First-principles data

According to r2SCAN with spin–orbit coupling, La12Co6Ge (Im-3) has an orbital moments (spins along b, La) of -0.005 μB, an orbital moments (spins along c, La) of -0.004 μB and an orbital moments (spins along c, Co) of 0.044 μB. According to r2SCAN with spin–orbit coupling, PbMnI4 (C2/m) has an orbital moments (spins along [0.86 0 1], Mn) of 0.027 μB and an orbital moments (spins along b, Mn) of 0.028 μB. According to r2SCAN with spin–orbit coupling, ScCo2RhB (P4/mmm) has an orbital moments (spins along c, Co) of 0.026 μB, an orbital moments (spins along c, B) of -0.003 μB and an orbital moments (spins along a, B) of 0.000 μB. According to r2SCAN with spin–orbit coupling, orthorhombic CoHfNiPt (Pmmm, orthorhombic) has an orbital moments (spins along c, Ni) of -0.003 μB. At the r2SCAN with spin–orbit coupling level, TiVSe4 (C2/m) shows an orbital moments (spins along [0.46 0 1], Ti) of -0.002 μB, an orbital moments (spins along [0.46 0 1], V) of -0.030 μB, an orbital moments (spins along [−0.40 0 1], Ti) of 0.002 μB and an orbital moments (spins along [−0.40 0 1], V) of -0.023 μB. At the r2SCAN with spin–orbit coupling level, V2AlSb3 (P-4m2) shows an orbital moments (spins along c, V) of 0.003 μB. At the r2SCAN with spin–orbit coupling level, triclinic Cu$_{6}$La$_{4}$MnS$_{10}$ (P-1, triclinic) shows an orbital moments (spins along [−0.43 1 0.30], Mn) of 0.005 μB and an orbital moments (spins along [0.20 −0.38 1], Mn) of 0.004 μB. At the r2SCAN with spin–orbit coupling level, tetragonal FeNi$_{2}$Ta (P4/mmm, tetragonal) shows an orbital moments (spins along a, Fe) of 0.030 μB. At the r2SCAN with spin–orbit coupling level, triclinic FeGaMn$_{2}$O$_{6}$ (P1, triclinic) shows an orbital moments (spins along [−0.23 1 −0.58], Fe) of 0.021 μB and an orbital moments (spins along [−0.68 0.47 1], Fe) of 0.021 μB. At the r2SCAN with spin–orbit coupling level, monoclinic FeKS$_{2}$ (C2/c, monoclinic) shows an orbital moments (spins along b, Fe) of 0.032 μB and an orbital moments (spins along [1 0 0.35], Fe) of 0.032 μB. At the r2SCAN with spin–orbit coupling level, Ba3SrOs2O9 (P-3m1) shows an orbital moments (spins along c, Os) of -0.080 μB and an orbital moments (spins along a, Os) of -0.068 μB. At the r2SCAN with spin–orbit coupling level, CoCr2Te4 (C2/m) shows an orbital moments (spins along [0.55 0 1], Co) of 0.067 μB, an orbital moments (spins along [0.55 0 1], Cr) of 0.021 μB, an orbital moments (spins along [−0.39 0 1], Co) of 0.071 μB and an orbital moments (spins along [−0.39 0 1], Cr) of 0.020 μB. According to r2SCAN with spin–orbit coupling, tetragonal Pd$_{6}$PtRh (P4/mmm, tetragonal) has an orbital moments (spins along c, Rh) of 0.123 μB, an orbital moments (spins along c, Pt) of 0.126 μB, an orbital moments (spins along a, Rh) of 0.111 μB and an orbital moments (spins along a, Pt) of 0.127 μB. According to r2SCAN with spin–orbit coupling, NiRhIr2 (I-4m2) has an orbital moments (spins along c, Ni) of 0.010 μB, an orbital moments (spins along c, Rh) of 0.026 μB, an orbital moments (spins along a, Ni) of 0.019 μB and an orbital moments (spins along a, Rh) of 0.027 μB. At the r2SCAN with spin–orbit coupling level, monoclinic GaMnSe$_{3}$ (C2/m, monoclinic) shows an orbital moments (spins along [1 0 −0.29], Mn) of 0.023 μB and an orbital moments (spins along [0.24 0 1], Mn) of 0.019 μB. At the r2SCAN with spin–orbit coupling level, hexagonal AsCr$_{2}$Se (P-6m2, hexagonal) shows an orbital moments (spins along c, Cr) of -0.007 μB, an orbital moments (spins along c, As) of 0.006 μB, an orbital moments (spins along c, Se) of 0.008 μB, an orbital moments (spins along a, Cr) of -0.006 μB and an orbital moments (spins along a, As) of 0.007 μB. According to r2SCAN with spin–orbit coupling, monoclinic CoPd$_{2}$ (C2/m, monoclinic) has an orbital moments (spins along [0.71 0 1], Co) of 0.083 μB and an orbital moments (spins along [−0.46 0 1], Co) of 0.078 μB. According to r2SCAN with spin–orbit coupling, Ca3Co2Cu2P4 (P-3m1) has an orbital moments (spins along a, Co) of 0.044 μB and an orbital moments (spins along [−0.45 −0.89 1], Co) of 0.070 μB. At the r2SCAN with spin–orbit coupling level, Heusler MnRu$_{2}$Sn shows an orbital moments (spins along [1 1 −1], Mn) of 0.033 μB and an orbital moments (spins along [1 −1 0], Mn) of 0.033 μB. According to r2SCAN with spin–orbit coupling, FeCo (Imma) has an orbital moments (spins along a, Fe) of 0.054 μB and an orbital moments (spins along b, Fe) of 0.055 μB. At the r2SCAN with spin–orbit coupling level, rhombohedral Al$_{3}$CoZr$_{2}$ (R-3m, rhombohedral) shows an orbital moments (spins along [0.50 1 −0.22], Zr) of -0.005 μB and an orbital moments (spins along [0.50 1 −0.22], Co) of 0.081 μB. According to r2SCAN with spin–orbit coupling, trigonal Fe$_{4}$NbZr (P-3m1, trigonal) has an orbital moments (spins along c, Zr) of -0.015 μB, an orbital moments (spins along c, Nb) of 0.008 μB, an orbital moments (spins along a, Zr) of -0.015 μB and an orbital moments (spins along a, Nb) of 0.001 μB. According to r2SCAN with spin–orbit coupling, CrPt9Al2 (P4/mmm) has an orbital moments (spins along [110], Cr) of 0.113 μB. At the r2SCAN with spin–orbit coupling level, tetragonal AlAuFe$_{2}$ (I4/mmm, tetragonal) shows an orbital moments (spins along c, Fe) of 0.053 μB, an orbital moments (spins along c, Au) of 0.016 μB, an orbital moments (spins along c, Al) of -0.005 μB, an orbital moments (spins along [110], Fe) of 0.063 μB, an orbital moments (spins along [110], Au) of 0.030 μB and an orbital moments (spins along [110], Al) of -0.009 μB.